Relaxed structures from a DFT study of an O vacancy near the interface of amorphous La2O3 on amorphous SiO2

They can include metastable forms and reference structures, such as a clean host or a free molecule. Learned potentials proposed many of the starting structures, and made any amorphous part.

A periodic cell (La36O123Si35, charge -1, net moment 1 μB), relaxed in r2SCAN:
194
Lattice="11 0 0 0 11 0 0 0 26.0342" pbc="T T T"
Si 1.396 3.87 0.065
O 4.672 5.771 0.095
O 5.755 8.171 0.128
La 4.893 10.453 0.071
O 0.941 8.15 0.355
La 1.348 0.843 0.493
O 7.402 10.836 0.476
La 8.724 2.949 0.747
O 9.97 0.414 0.782
O 2.756 3.293 0.815
O 0.136 3.298 0.904
La 10.343 6.365 0.934
O 2.995 10.411 1.116
O 6.119 3.18 1.446
La 2.834 7.021 1.442
O 8.763 4.902 2.171
La 7.35 9.003 2.327
O 5.408 10.538 2.403
O 9.522 8.236 2.537
O 0.907 6.066 2.623
La 6.394 5.174 2.712
O 8.618 1.996 2.804
O 1.321 0.933 2.944
O 4.074 5.67 2.978
La 10.058 0.048 3.301
La 2.652 3.747 3.344
La 6.392 1.456 3.447
O 2.703 8.266 3.43
La 3.141 10.588 3.521
O 4.132 2.224 4.078
La 0.141 7.538 4.25
La 9.555 3.87 4.263
O 7.897 10.233 4.284
O 6.961 3.937 4.502
O 0.949 3.566 4.896
O 0.299 9.814 4.909
La 3.935 7.093 5.028
O 10.014 1.605 5.066
O 3.521 4.857 5.629
O 10.057 5.726 5.659
O 6.315 1.334 5.787
La 1.152 1.427 5.905
O 2.926 10.714 5.98
La 5.303 3.424 6.144
O 1.793 7.312 6.093
La 7.515 8.682 6.104
La 8.458 1.072 6.614
La 1.375 5.067 6.759
O 5.281 8.224 6.77
La 1.133 9.327 7.114
O 9.338 8.159 7.433
O 8.721 3.224 7.531
O 10.607 0.249 7.706
O 7.38 10.271 7.729
La 4.775 10.52 7.661
O 1.445 2.801 7.778
La 8.826 5.755 7.805
O 6.226 4.985 8.074
O 4.96 2.04 8.255
O 10.878 5.301 8.62
O 2.718 9.85 8.617
O 2.867 5.421 8.859
La 4.812 6.798 9.027
La 10.51 2.887 9.244
La 6.965 3.034 9.236
La 9.328 9.811 9.215
La 3.145 2.984 9.389
O 5.113 9.129 9.754
O 8.805 1.394 9.975
O 8.593 4.487 10.114
La 1.156 6.125 10.458
O 0.229 8.774 10.505
O 1.125 3.732 10.763
O 2.593 1.252 10.913
La 2.755 9.813 10.859
O 5.986 6.545 11.135
O 3.118 7.318 11.14
O 6.497 2.492 11.55
O 4.125 3.851 11.547
O 8.498 9.956 11.467
La 6.388 8.861 11.587
La 8.021 5.447 12.042
La 8.48 1.212 12.209
Si 5.365 3.241 12.422
O 4.873 10.578 12.378
La 1.991 2.619 12.588
La 10.251 8.804 12.639
O 10.685 6.317 12.654
La 4.229 6.154 12.786
O 10.974 1.502 12.973
O 1.542 9.718 13.1
O 8.84 3.461 13.215
O 5.98 4.498 13.218
O 1.942 5.077 13.258
O 4.615 2.117 13.384
O 8.175 7.636 13.365
Si 4.759 0.504 13.665
Si 0.569 5.677 13.854
O 5.662 7.785 13.868
O 9.5 10.731 14.047
Si 10.588 0.846 14.419
O 3.367 0.221 14.46
Si 2.053 10.257 14.513
O 6.123 0.365 14.584
Si 7.107 7.787 14.578
Si 9.436 3.561 14.697
O 10.723 4.574 14.713
O 0.947 6.895 14.932
O 0.9 0.215 15.188
O 9.934 2.11 15.268
O 3.525 6.434 15.44
O 2.483 8.976 15.434
O 7.358 9.165 15.414
O 8.254 4.124 15.682
O 7.373 6.618 15.688
Si 2.216 7.429 15.768
Si 6.701 10.549 15.869
O 5.621 4.78 16.19
Si 7.22 5.168 16.348
Si 4.222 5.461 16.595
O 7.794 0.42 16.694
O 5.432 10.276 16.849
O 3.087 4.353 16.938
O 2.076 7.361 17.387
O 0.965 2.92 17.728
O 7.589 5.193 17.948
O 4.473 6.426 17.874
Si 8.279 1.177 18.025
O 9.89 1.362 18.104
O 7.557 2.618 18.162
Si 2.374 3.575 18.163
Si 3.334 7.456 18.421
Si 5.192 9.914 18.396
O 3.925 8.936 18.527
O 3.412 2.423 18.61
Si 10.746 2.578 18.745
O 9.75 3.855 18.907
Si 8.126 3.97 18.862
O 6.544 9.205 18.991
O 4.844 0.268 19.218
O 7.872 0.389 19.37
O 1.964 4.573 19.384
Si 3.775 1.341 19.753
O 2.872 6.97 19.865
Si 7.601 9.939 19.988
O 2.437 0.568 20.231
O 0.367 2.196 20.205
O 9.043 9.222 20.225
O 7.591 4.078 20.384
Si 2.515 5.554 20.543
O 4.417 2.186 20.981
Si 1.107 1.021 21.055
O 3.854 4.837 21.087
O 0.059 10.805 21.121
O 0.33 8.207 21.204
Si 10.264 9.418 21.302
O 6.788 10.11 21.366
O 1.488 5.936 21.746
Si 4.403 3.541 21.86
Si 7.455 3.804 21.965
Si 1.33 7.488 22.267
O 2.852 8.1 22.261
O 8.004 2.332 22.409
O 5.882 3.868 22.378
O 1.633 1.535 22.498
O 9.57 9.431 22.748
O 8.194 4.968 22.783
Si 6.311 10.046 22.879
O 4.766 9.639 23.12
O 3.493 3.32 23.181
Si 3.864 8.331 23.485
O 6.409 0.509 23.556
O 7.196 8.96 23.673
Si 7.583 1.626 23.826
Si 2.452 2.165 23.758
O 4.851 7.105 23.824
O 0.814 7.76 23.768
Si 8.779 8.676 23.914
O 9.046 7.104 23.958
Si 8.354 5.655 24.242
O 8.844 0.842 24.5
O 1.362 2.961 24.675
O 3.373 1.294 24.756
O 7.018 2.703 24.85
O 0.959 10.315 24.769
O 6.902 5.956 24.93
O 3.036 8.646 24.853
Si 1.332 8.799 24.98
O 9.248 4.871 25.282
Si 5.568 6.825 25.292
O 9.182 9.289 25.351
La 4.888 3.479 25.654
Si 8.857 10.83 25.823
O 1.442 5.446 25.929

A periodic cell (La36O123Si35, net moment 2 μB), relaxed in r2SCAN:
194
Lattice="11 0 0 0 11 0 0 0 26.0342" pbc="T T T"
La 4.886 10.484 0.022
Si 1.381 3.888 0.058
O 4.629 5.809 0.092
O 5.684 8.217 0.09
O 0.907 8.182 0.321
La 1.328 0.85 0.486
O 7.4 10.847 0.504
O 9.954 0.427 0.796
La 8.736 2.945 0.754
O 2.76 3.355 0.81
O 0.138 3.279 0.901
La 10.309 6.406 0.901
O 2.998 10.415 1.094
La 2.802 7.094 1.389
O 6.091 3.253 1.466
O 8.824 4.901 2.179
La 7.333 8.995 2.309
O 5.401 10.54 2.419
La 6.435 5.287 2.623
O 0.925 6.12 2.578
O 9.542 8.361 2.582
O 8.563 2.018 2.846
O 1.282 0.882 2.947
O 4.13 5.822 2.977
La 10.017 0.027 3.299
La 2.717 3.885 3.306
La 6.328 1.519 3.393
O 2.662 8.314 3.421
La 3.163 10.614 3.47
O 4.036 2.228 4.062
La 9.56 3.925 4.231
La 0.189 7.585 4.218
O 6.98 4.167 4.537
O 7.938 10.243 4.466
O 0.989 3.684 4.833
O 10.111 1.672 5.03
La 3.922 7.168 5.024
O 0.25 9.835 4.974
O 3.549 4.945 5.612
La 1.254 1.521 5.72
O 6.343 1.492 5.715
O 10.012 5.824 5.651
O 2.981 10.679 5.976
O 1.803 7.368 6.115
La 5.367 3.542 6.155
La 7.516 8.616 6.151
La 8.46 1.024 6.456
La 1.403 5.109 6.755
O 5.306 8.193 6.806
La 1.255 9.455 7.091
O 8.737 3.126 7.578
O 1.523 2.783 7.682
O 7.39 10.326 7.674
La 4.835 10.543 7.687
O 10.604 0.27 7.788
La 8.805 5.634 7.798
O 8.974 7.986 7.849
O 6.262 4.971 8.059
O 5.029 2.023 8.277
O 10.905 5.217 8.612
O 2.797 9.911 8.659
O 2.897 5.398 8.851
La 4.833 6.8 9.039
La 10.585 2.745 9.137
La 9.336 9.886 9.23
La 7.015 2.972 9.268
La 3.177 2.944 9.356
O 5.197 9.122 9.76
O 8.87 1.374 10.073
O 8.533 4.578 10.129
La 1.181 6.043 10.442
O 0.193 8.709 10.558
O 1.141 3.668 10.714
O 2.595 1.223 10.893
La 2.761 9.805 10.889
O 6.114 6.593 11.111
O 3.184 7.287 11.115
O 4.158 3.823 11.512
O 8.494 9.847 11.459
O 6.518 2.428 11.582
La 6.347 8.883 11.668
La 8.027 5.373 12.13
La 8.505 1.166 12.274
Si 5.37 3.197 12.413
O 4.794 10.55 12.416
La 1.986 2.594 12.561
O 10.645 6.273 12.632
La 10.291 8.78 12.69
La 4.244 6.123 12.778
O 0.007 1.466 13.032
O 1.558 9.729 13.117
O 5.983 4.464 13.202
O 1.935 5.081 13.171
O 8.845 3.392 13.253
O 4.592 2.101 13.382
O 8.176 7.616 13.358
Si 4.734 0.493 13.699
Si 0.566 5.649 13.815
O 5.666 7.736 13.884
O 9.513 10.703 14.069
O 3.36 0.224 14.524
Si 10.608 0.808 14.473
Si 2.066 10.232 14.55
O 6.127 0.344 14.568
Si 7.119 7.762 14.587
Si 9.464 3.52 14.728
O 10.762 4.522 14.682
O 0.952 6.873 14.88
O 0.894 0.143 15.25
O 9.954 2.075 15.313
O 3.519 6.37 15.407
O 2.517 8.922 15.413
O 7.355 9.154 15.4
O 8.291 4.123 15.694
O 7.401 6.599 15.691
Si 2.223 7.379 15.743
Si 6.707 10.54 15.87
O 5.642 4.761 16.174
Si 7.237 5.152 16.362
Si 4.232 5.422 16.582
O 7.806 0.42 16.673
O 3.104 4.311 16.933
O 5.442 10.279 16.85
O 2.073 7.308 17.358
O 0.959 2.907 17.724
O 4.478 6.411 17.842
Si 8.276 1.169 18.02
O 7.591 5.185 17.959
O 9.885 1.346 18.119
O 7.558 2.614 18.154
Si 2.371 3.554 18.163
Si 3.332 7.432 18.392
Si 5.176 9.898 18.392
O 3.907 8.92 18.475
O 3.397 2.397 18.622
Si 10.746 2.566 18.751
O 9.75 3.844 18.911
Si 8.127 3.958 18.871
O 6.519 9.182 19
O 4.822 0.241 19.226
O 7.838 0.375 19.348
O 1.963 4.568 19.369
Si 3.759 1.317 19.766
O 2.884 6.958 19.844
Si 7.578 9.931 19.983
O 0.371 2.191 20.209
O 9.022 9.224 20.224
O 2.424 0.544 20.251
O 7.589 4.064 20.391
Si 2.513 5.548 20.529
O 4.407 2.167 20.991
Si 1.096 1.012 21.067
O 3.846 4.823 21.079
O 0.033 10.81 21.141
O 0.311 8.209 21.177
Si 10.242 9.417 21.299
O 6.776 10.123 21.366
O 1.485 5.945 21.727
Si 4.393 3.531 21.856
Si 7.445 3.804 21.973
Si 1.316 7.499 22.237
O 2.832 8.125 22.232
O 7.995 2.337 22.43
O 5.871 3.861 22.384
O 1.625 1.534 22.508
O 9.554 9.409 22.75
O 8.176 4.973 22.793
Si 6.3 10.049 22.876
O 4.752 9.654 23.119
O 3.487 3.321 23.185
Si 3.837 8.349 23.462
O 6.402 0.505 23.574
O 0.792 7.78 23.738
O 7.177 8.957 23.674
Si 7.571 1.627 23.84
Si 2.445 2.169 23.76
O 4.811 7.114 23.805
Si 8.758 8.674 23.923
O 9.021 7.101 24.007
Si 8.312 5.654 24.255
O 8.835 0.848 24.514
O 1.358 2.967 24.679
O 3.366 1.304 24.767
O 3.002 8.672 24.826
O 0.926 10.345 24.752
O 7.002 2.69 24.88
O 6.844 5.951 24.914
Si 1.301 8.826 24.942
O 9.192 4.868 25.308
Si 5.528 6.852 25.276
O 9.16 9.295 25.36
La 4.882 3.528 25.625
Si 8.847 10.837 25.831
O 1.386 5.465 25.912

A periodic cell (La36O123Si35), relaxed in r2SCAN:
194
Lattice="11 0 0 0 11 0 0 0 26.0342" pbc="T T T"
La 4.921 10.452 0.038
Si 1.393 3.866 0.068
O 4.663 5.768 0.103
O 5.776 8.142 0.194
O 0.944 8.163 0.333
La 1.371 0.83 0.481
O 7.426 10.822 0.477
La 8.734 2.95 0.717
O 9.988 0.425 0.773
O 2.762 3.301 0.813
O 0.143 3.295 0.927
La 10.346 6.394 0.88
O 3.025 10.39 1.099
La 2.827 7.048 1.417
O 6.102 3.211 1.462
O 8.762 4.948 2.126
La 7.352 9.061 2.377
O 5.428 10.606 2.374
O 9.527 8.316 2.548
O 0.887 6.083 2.59
La 6.415 5.216 2.691
O 8.626 2.028 2.796
O 1.337 0.899 2.96
O 4.086 5.725 2.974
La 10.07 0.059 3.279
La 2.7 3.798 3.309
La 6.382 1.527 3.43
O 2.646 8.283 3.43
La 3.206 10.597 3.48
O 4.089 2.22 4.085
La 9.628 3.917 4.162
La 0.172 7.577 4.217
O 7.902 10.304 4.307
O 6.955 3.976 4.477
O 0.985 3.629 4.85
O 10.083 1.671 5.023
La 3.922 7.123 5.016
O 0.223 9.828 4.972
O 3.536 4.9 5.633
O 10.053 5.75 5.647
O 6.28 1.381 5.789
La 1.212 1.492 5.794
O 2.959 10.688 5.959
O 1.776 7.356 6.128
La 7.428 8.649 6.142
La 5.321 3.474 6.162
La 8.458 1.045 6.485
La 1.378 5.098 6.759
O 5.26 8.208 6.832
La 1.255 9.434 7.089
O 8.695 3.121 7.581
O 10.561 0.22 7.742
O 1.458 2.785 7.733
La 8.774 5.622 7.745
O 7.363 10.344 7.701
La 4.813 10.597 7.668
O 8.886 7.97 7.783
O 6.236 4.955 8.07
O 4.968 2.041 8.285
O 10.871 5.246 8.615
O 2.753 10.029 8.661
O 2.873 5.417 8.86
La 4.816 6.8 9.029
La 10.53 2.821 9.209
La 9.303 9.863 9.203
La 6.972 2.978 9.272
La 3.131 2.967 9.388
O 5.136 9.146 9.78
O 8.841 1.369 10.067
O 8.542 4.541 10.127
La 1.153 6.099 10.438
O 0.135 8.626 10.518
O 1.115 3.698 10.748
O 2.603 1.253 10.946
La 2.817 9.844 10.882
O 6.115 6.594 11.093
O 3.175 7.307 11.116
O 8.483 9.84 11.442
O 4.142 3.841 11.534
O 6.499 2.445 11.588
La 6.342 8.877 11.659
La 8.019 5.37 12.118
La 8.476 1.157 12.264
Si 5.358 3.215 12.428
O 4.831 10.582 12.411
La 1.967 2.617 12.598
O 10.642 6.278 12.644
La 10.279 8.774 12.668
La 4.228 6.135 12.774
O 10.983 1.461 13.007
O 1.558 9.719 13.089
O 8.835 3.389 13.24
O 5.98 4.484 13.206
O 1.938 5.097 13.196
O 8.169 7.614 13.349
O 4.592 2.12 13.408
Si 4.74 0.51 13.703
Si 0.56 5.653 13.828
O 5.661 7.742 13.876
O 9.499 10.693 14.053
Si 10.594 0.801 14.449
O 3.356 0.216 14.503
Si 2.06 10.226 14.523
O 6.125 0.357 14.585
Si 7.114 7.762 14.579
Si 9.455 3.512 14.716
O 10.758 4.507 14.673
O 0.935 6.867 14.906
O 0.887 0.143 15.217
O 9.942 2.065 15.297
O 3.514 6.376 15.412
O 2.505 8.922 15.397
O 7.35 9.153 15.394
O 8.284 4.116 15.684
O 7.397 6.596 15.681
Si 2.216 7.382 15.748
Si 6.705 10.537 15.875
O 5.638 4.761 16.17
Si 7.233 5.149 16.352
Si 4.229 5.423 16.58
O 7.806 0.403 16.69
O 3.104 4.308 16.929
O 5.437 10.268 16.851
O 2.077 7.323 17.364
O 0.964 2.9 17.722
O 4.476 6.405 17.844
O 7.593 5.175 17.948
Si 8.282 1.157 18.031
O 9.892 1.34 18.118
O 7.561 2.601 18.163
Si 2.378 3.544 18.159
Si 3.336 7.43 18.399
Si 5.19 9.891 18.396
O 3.922 8.913 18.497
O 3.408 2.388 18.613
Si 10.751 2.562 18.749
O 9.753 3.838 18.908
Si 8.129 3.952 18.866
O 6.543 9.177 18.985
O 4.84 0.236 19.231
O 7.859 0.365 19.367
O 1.972 4.555 19.369
Si 3.771 1.312 19.762
O 2.881 6.95 19.846
Si 7.606 9.908 19.978
O 2.434 0.539 20.245
O 0.38 2.189 20.206
O 9.055 9.202 20.204
O 7.588 4.07 20.385
Si 2.519 5.536 20.529
O 4.41 2.163 20.989
Si 1.105 1.009 21.061
O 3.856 4.819 21.079
O 0.045 10.805 21.127
O 0.358 8.21 21.187
Si 10.271 9.404 21.286
O 6.804 10.062 21.366
O 1.492 5.927 21.73
Si 4.397 3.524 21.858
Si 7.448 3.804 21.966
Si 1.349 7.48 22.248
O 2.882 8.067 22.257
O 8.016 2.342 22.418
O 5.876 3.848 22.384
O 1.63 1.525 22.505
O 9.568 9.396 22.729
O 8.166 4.984 22.783
Si 6.326 10.031 22.877
O 4.78 9.631 23.128
O 3.486 3.316 23.184
O 6.422 0.502 23.541
Si 3.885 8.315 23.483
O 0.826 7.764 23.748
O 7.205 8.962 23.706
Si 7.59 1.62 23.822
Si 2.45 2.159 23.759
O 4.89 7.109 23.847
Si 8.79 8.668 23.918
O 9.05 7.095 23.996
Si 8.354 5.643 24.247
O 8.853 0.842 24.499
O 1.358 2.945 24.688
O 3.378 1.294 24.761
O 3.048 8.63 24.848
O 0.987 10.323 24.752
O 7.015 2.681 24.861
O 6.918 5.936 24.979
Si 1.346 8.803 24.954
O 9.269 4.844 25.26
Si 5.583 6.817 25.321
O 9.223 9.292 25.342
La 4.888 3.483 25.635
Si 8.879 10.825 25.817
O 1.433 5.444 25.922

A periodic cell (La36O123Si35, charge -1, net moment 1 μB), relaxed in r2SCAN:
194
Lattice="11 0 0 0 11 0 0 0 26.0342" pbc="T T T"
Si 1.375 3.892 0.089
La 4.868 10.416 0.085
O 5.741 8.014 0.246
O 0.92 8.128 0.346
La 1.415 0.828 0.504
O 7.471 10.762 0.612
La 8.705 2.99 0.681
O 10.042 0.385 0.751
O 2.716 3.325 0.861
La 10.361 6.342 0.919
O 0.106 3.373 0.951
O 2.957 10.224 1.107
La 2.874 7.029 1.345
O 6.392 3.299 1.411
O 8.743 4.969 2.181
La 7.322 8.865 2.292
O 9.556 8.27 2.547
O 5.395 10.321 2.465
O 0.943 5.947 2.644
O 8.652 1.948 2.731
O 1.392 0.891 2.958
La 6.43 4.933 3.004
O 4.127 5.812 2.954
La 10.065 0.007 3.248
La 6.421 1.367 3.242
La 2.752 3.911 3.309
O 2.586 8.21 3.422
La 3.116 10.432 3.471
O 4.788 3.045 3.838
La 9.792 3.871 4.057
La 0.22 7.536 4.205
O 7.92 10.277 4.171
O 7.454 3.784 4.809
O 1.137 3.522 4.917
O 0.31 9.803 4.948
O 10.059 1.637 4.993
La 3.984 7.136 5.02
O 10.228 5.695 5.608
O 6.047 1.187 5.667
O 3.624 4.963 5.698
La 1.112 1.424 5.916
O 2.955 10.781 5.908
La 5.442 3.505 6.12
La 7.419 8.783 6.065
O 1.837 7.37 6.153
La 8.303 1.251 6.362
La 1.438 5.087 6.766
O 5.241 8.359 6.778
La 1.253 9.398 7.09
La 8.792 5.67 7.543
La 4.817 10.714 7.548
O 8.919 8.051 7.643
O 10.537 0.284 7.66
O 8.656 3.157 7.663
O 7.399 10.497 7.671
O 1.445 2.814 7.807
O 6.288 5.065 8.116
O 5.022 2.151 8.231
O 10.862 5.318 8.574
O 2.746 10.125 8.608
O 2.898 5.455 8.877
La 4.848 6.856 8.994
La 9.264 9.986 9.106
La 10.504 2.924 9.247
La 6.971 3.115 9.328
La 3.149 3.009 9.383
O 5.144 9.174 9.773
O 8.87 1.415 10.097
O 8.602 4.577 10.199
La 1.155 6.165 10.398
O 0.195 8.668 10.466
O 1.141 3.766 10.757
La 2.84 9.888 10.83
O 2.632 1.299 10.947
O 6.12 6.624 11.093
O 3.181 7.361 11.107
O 8.496 9.867 11.393
O 4.162 3.872 11.547
O 6.498 2.458 11.62
La 6.353 8.914 11.637
La 8.043 5.421 12.145
La 8.476 1.18 12.257
O 4.848 10.624 12.404
Si 5.368 3.246 12.455
La 1.978 2.663 12.589
O 10.666 6.325 12.639
La 10.302 8.823 12.593
La 4.237 6.175 12.745
O 0.002 1.488 13.001
O 1.579 9.743 13.068
O 8.838 3.409 13.244
O 5.992 4.518 13.225
O 1.958 5.13 13.216
O 8.194 7.674 13.348
O 4.593 2.155 13.435
Si 4.745 0.539 13.702
Si 0.573 5.687 13.825
O 5.677 7.77 13.867
O 9.514 10.713 14.036
Si 10.607 0.82 14.435
O 3.367 0.23 14.503
Si 2.069 10.242 14.506
O 6.123 0.376 14.596
Si 7.128 7.793 14.57
Si 9.466 3.532 14.712
O 10.76 4.538 14.661
O 0.938 6.886 14.922
O 0.896 0.155 15.206
O 9.959 2.084 15.292
O 3.526 6.4 15.414
O 2.51 8.941 15.39
O 7.345 9.168 15.417
O 8.298 4.131 15.691
O 7.412 6.609 15.658
Si 2.225 7.403 15.748
Si 6.697 10.554 15.884
O 5.646 4.781 16.169
Si 7.242 5.169 16.343
Si 4.235 5.441 16.576
O 7.805 0.416 16.692
O 3.112 4.322 16.926
O 5.431 10.294 16.866
O 2.083 7.341 17.366
O 0.969 2.911 17.707
O 4.481 6.416 17.848
O 7.591 5.199 17.944
Si 8.276 1.175 18.03
O 9.886 1.354 18.114
O 7.561 2.622 18.14
Si 2.38 3.559 18.153
Si 3.337 7.436 18.406
Si 5.178 9.91 18.409
O 3.918 8.921 18.504
O 3.402 2.4 18.613
Si 10.748 2.582 18.729
O 9.757 3.864 18.866
Si 8.133 3.969 18.851
O 6.529 9.203 19.004
O 4.814 0.248 19.245
O 7.841 0.395 19.37
O 1.968 4.57 19.36
Si 3.747 1.328 19.773
O 2.884 6.951 19.85
Si 7.584 9.945 19.999
O 2.403 0.563 20.247
O 0.36 2.219 20.193
O 9.03 9.235 20.22
O 7.614 4.052 20.375
Si 2.496 5.545 20.538
O 4.38 2.174 20.999
Si 1.076 1.043 21.062
O 3.811 4.818 21.12
O 0.016 10.839 21.13
O 0.325 8.243 21.202
Si 10.242 9.44 21.308
O 6.78 10.108 21.382
O 1.437 5.941 21.707
Si 4.385 3.526 21.887
Si 7.456 3.764 21.955
O 5.883 3.848 22.341
Si 1.308 7.487 22.258
O 2.846 8.054 22.26
O 7.997 2.28 22.386
O 1.584 1.584 22.498
O 9.53 9.451 22.744
O 8.206 4.915 22.776
Si 6.273 10.053 22.889
O 4.729 9.633 23.106
O 3.501 3.295 23.223
Si 3.859 8.303 23.482
O 6.355 0.521 23.562
O 7.163 9.002 23.724
Si 7.568 1.599 23.816
Si 2.416 2.172 23.773
O 4.887 7.12 23.83
O 0.78 7.757 23.755
O 8.992 7.107 23.869
Si 8.747 8.679 23.907
Si 8.345 5.65 24.214
O 8.788 0.783 24.526
O 1.337 2.968 24.71
O 3.29 1.242 24.752
O 7.045 2.717 24.81
O 3.012 8.591 24.843
O 0.961 10.305 24.771
O 6.908 5.922 24.921
Si 1.313 8.785 24.973
O 9.285 4.914 25.253
Si 5.546 6.727 25.305
O 9.183 9.247 25.355
La 4.901 3.299 25.755
O 1.431 5.467 25.916
Si 8.883 10.788 25.858
O 4.582 5.662 26.031

A periodic cell (La36O123Si35, charge +2), relaxed in HSE06:
194
Lattice="11 0 0 0 11 0 0 0 26.0342" pbc="T T T"
O 4.464 5.87 0
Si 1.476 3.628 0.116
O 5.487 8.214 0.138
O 0.951 8.012 0.229
La 1.173 0.509 0.338
O 7.224 10.647 0.474
La 8.68 2.808 0.642
La 10.754 6.043 0.778
O 9.753 0.319 0.851
O 2.773 3.044 0.937
O 0.079 3.365 0.91
O 2.947 10.153 0.954
La 3.107 7.513 1.379
O 6.369 3.6 1.488
O 5.187 0.372 2.09
La 6.374 9.375 2.514
O 1.399 6.438 2.576
O 1.022 0.449 2.682
O 9.351 5.673 2.723
O 8.631 2.273 2.82
La 6.752 5.655 2.761
O 4.395 6 2.925
O 4.122 8.842 3.197
La 3.172 0.008 3.281
La 9.856 0.152 3.348
La 2.819 4.34 3.344
La 6.374 1.916 3.459
O 7.498 10.617 4.021
O 6.666 7.646 4.099
O 3.625 2.326 4.228
La 10.93 7.166 4.289
La 9.557 3.949 4.413
O 6.949 4.297 4.457
O 0.991 4.089 4.782
O 9.971 9.173 4.752
O 10.302 1.694 5.029
La 4.238 7.384 5.008
O 3.692 5.13 5.608
O 2.487 10.761 5.62
O 6.585 1.849 5.726
La 1.535 1.899 5.652
O 9.88 5.826 5.826
O 1.757 7.476 5.81
La 7.786 8.749 5.908
La 5.472 3.761 6.31
La 8.622 1.172 6.584
O 5.413 8.338 6.826
La 1.589 5.324 6.877
La 1.261 9.517 6.994
O 8.852 3.23 7.591
O 7.485 10.464 7.599
O 10.606 0.065 7.695
O 1.576 2.95 7.69
O 8.873 8.03 7.885
La 5.09 10.428 7.894
La 8.845 5.758 7.969
O 6.368 5.033 8.131
O 5.117 2.134 8.293
O 2.867 9.764 8.543
O 0.037 5.394 8.687
O 3.024 5.485 8.832
La 4.947 6.859 9.133
La 10.649 2.973 9.236
La 9.338 9.868 9.226
La 7.107 2.987 9.319
La 3.246 2.961 9.381
O 5.367 9.181 9.785
O 8.971 1.437 10.017
O 8.665 4.551 10.198
La 1.301 6.125 10.538
O 0.289 8.732 10.593
O 1.247 3.74 10.735
O 2.599 1.229 10.827
La 2.696 9.821 10.851
O 3.314 7.324 11.134
O 6.217 6.641 11.16
O 4.238 3.809 11.492
O 8.524 9.876 11.47
O 6.582 2.385 11.578
La 6.408 8.917 11.798
La 8.629 1.206 12.246
La 8.1 5.396 12.2
Si 5.438 3.17 12.4
O 4.75 10.519 12.405
La 2.068 2.611 12.564
O 10.703 6.293 12.63
La 10.325 8.803 12.716
La 4.336 6.119 12.825
O 0.115 1.509 13.059
O 1.991 5.106 13.149
O 1.583 9.725 13.101
O 6.051 4.445 13.17
O 8.887 3.401 13.276
O 4.632 2.082 13.351
O 8.237 7.628 13.409
Si 4.728 0.47 13.683
Si 0.62 5.657 13.814
O 5.744 7.698 13.931
O 9.57 10.752 14.005
O 3.345 0.251 14.5
O 6.107 0.278 14.548
Si 10.673 0.823 14.477
Si 2.091 10.21 14.543
Si 9.52 3.526 14.75
O 10.817 4.523 14.661
Si 7.189 7.754 14.654
O 1.002 6.873 14.871
O 0.906 0.086 15.259
O 10.012 2.079 15.314
O 3.558 6.325 15.405
O 2.582 8.895 15.372
O 7.394 9.164 15.433
O 8.361 4.131 15.725
O 7.482 6.596 15.748
Si 2.277 7.359 15.735
Si 6.686 10.532 15.882
O 5.709 4.759 16.168
Si 7.298 5.144 16.409
Si 4.273 5.365 16.577
O 7.746 0.472 16.658
O 5.424 10.239 16.85
O 3.176 4.213 16.892
O 2.105 7.284 17.338
O 0.982 2.827 17.668
O 4.49 6.341 17.843
Si 8.262 1.158 18.021
O 7.628 5.157 18.006
O 9.871 1.324 18.067
Si 2.409 3.447 18.099
O 7.561 2.597 18.248
Si 3.348 7.363 18.391
Si 5.178 9.835 18.389
O 3.925 8.844 18.497
O 3.408 2.282 18.587
Si 10.764 2.516 18.7
O 9.795 3.807 18.898
Si 8.176 3.938 18.925
O 6.533 9.113 18.953
O 4.83 0.158 19.253
O 7.861 0.301 19.316
O 1.999 4.461 19.296
Si 3.748 1.228 19.759
O 2.883 6.846 19.819
Si 7.603 9.85 19.921
O 2.413 0.452 20.239
O 0.37 2.104 20.152
O 9.036 9.136 20.163
O 7.697 4.071 20.469
Si 2.493 5.431 20.473
Si 1.072 0.93 21.019
O 4.352 2.083 21.003
O 3.774 4.717 21.13
O 0.296 8.126 21.126
O 0.013 10.729 21.128
Si 10.233 9.33 21.253
O 6.822 10.03 21.318
O 1.412 5.814 21.624
Si 4.349 3.432 21.884
Si 7.418 3.775 22.02
Si 1.288 7.354 22.137
O 2.799 7.99 22.139
O 5.835 3.801 22.351
O 1.567 1.483 22.466
O 7.945 2.309 22.516
O 9.53 9.286 22.702
Si 6.292 9.938 22.794
O 8.08 4.904 22.952
O 4.727 9.574 22.988
O 3.49 3.184 23.251
Si 3.821 8.265 23.328
O 6.356 0.387 23.524
O 7.149 8.866 23.644
Si 2.417 2.028 23.726
O 4.854 7.097 23.722
O 0.788 7.541 23.663
Si 7.441 1.557 23.86
Si 8.735 8.596 23.893
O 9.014 7.03 24.059
Si 8.228 5.649 24.368
O 8.701 0.843 24.625
O 0.813 10.107 24.624
O 3.267 1.041 24.667
O 2.975 8.579 24.685
O 1.342 2.702 24.766
Si 1.285 8.618 24.812
O 6.786 2.537 24.94
O 6.8 6.023 25.06
Si 5.431 6.884 25.242
O 9.118 9.249 25.319
O 9.034 4.852 25.491
La 4.759 10.617 25.79
La 4.876 3.632 25.857
O 1.647 5.181 25.877
Si 8.673 10.714 25.854
